Simulation summary

K2AgCl (Cmcm) by PBEsol → volume 33.1 Å³ per atom